crystal, symmetry, case, lab value, method, result
Cu3AgCd2Si2O4Te4, C2, -, -, DFT (r2SCAN), mass density 5.133 g/cm³; mean nearest-neighbor separation 2.072 Å; lattice parameter a 8.648 Å; unit-cell edge length b 9.579 Å; unit cell dimension c 9.401 Å; lattice parameter β (conventional cell) 106.5 deg
TiSn2O6, P312, -, -, DFT (r2SCAN), mass density 6.175 g/cm³; mean nearest-neighbor separation 1.993 Å
Rb2VI5Br, I4mm, -, -, DFT (r2SCAN), mass density 4.362 g/cm³; mean nearest-neighbor separation 2.932 Å; lattice parameter a 8.419 Å; unit cell dimension c 10.06 Å; average Rb-site bond length (12 nearest neighbors) 4.004 Å
Zn6GaAl, Amm2, -, -, DFT (PBEsol), mass density 6.836 g/cm³; mean nearest-neighbor separation 2.731 Å; lattice parameter a 7.799 Å; unit-cell edge length b 5.470 Å; unit cell dimension c 16.71 Å
YCuS2, C2/m, -, -, hybrid DFT (HSE06), mass density 4.319 g/cm³; mean nearest-neighbor separation 2.435 Å; lattice parameter a 14.12 Å; unit-cell edge length b 3.919 Å; unit cell dimension c 6.907 Å; lattice parameter β (conventional cell) 119.4 deg
zincblende zinc monoselenide, -, initial space group R3m, "density 5.261 g/cm³ (zincblende), a = 5.667 Å (zinc blende, 300 K)", DFT (r2SCAN), mass density 5.272 g/cm³; mean nearest-neighbor separation 2.453 Å; lattice parameter a 5.666 Å; shortest Zn nearest-neighbor distance 2.453 Å
HfSnVS6, P312, -, -, r2SCAN+D3(BJ), mass density 4.740 g/cm³; mean nearest-neighbor separation 2.435 Å; lattice parameter a 6.163 Å; unit cell dimension c 5.756 Å; average Sn-site bond length (6 nearest neighbors) 2.556 Å
TaSn3Se6Te2, P-6m2, -, -, rev-vdW-DF2, mass density 6.902 g/cm³; mean nearest-neighbor separation 2.815 Å; lattice parameter a 3.812 Å; unit cell dimension c 24.21 Å; average Sn-site bond length (6 nearest neighbors) 2.815 Å
PbAgTeF, P4/nmm, -, -, DFT (PBEsol), mass density 8.812 g/cm³; mean nearest-neighbor separation 2.713 Å; lattice parameter a 4.219 Å; unit cell dimension c 9.777 Å; average Pb-site bond length (4 nearest neighbors) 2.559 Å
Fe5Ni4Si3, Imm2, -, -, DFT (r2SCAN), mass density 7.466 g/cm³; mean nearest-neighbor separation 2.421 Å; lattice parameter a 3.976 Å; unit-cell edge length b 11.92 Å; unit cell dimension c 5.617 Å; average Ni-site bond length (8 nearest neighbors) 2.432 Å
FeCo7, Cmmm, -, -, DFT (r2SCAN), mass density 8.894 g/cm³; mean nearest-neighbor separation 2.463 Å; lattice parameter a 4.970 Å; unit-cell edge length b 9.960 Å; unit cell dimension c 3.533 Å; shortest Co nearest-neighbor distance 2.459 Å
In3NiAl3Ge2, P-62m, -, -, DFT (r2SCAN), mass density 6.216 g/cm³; mean nearest-neighbor separation 2.627 Å; lattice parameter a 6.910 Å; unit cell dimension c 4.065 Å; average Ni-site bond length (9 nearest neighbors) 2.600 Å